First-principles data

B2PN (Amm2) / SCAN (remark: doubtful: it includes the strain energy of another functional's geometry) / mixing energy relative to BN and BP in the Fmm2 structure 421.0 meV per atom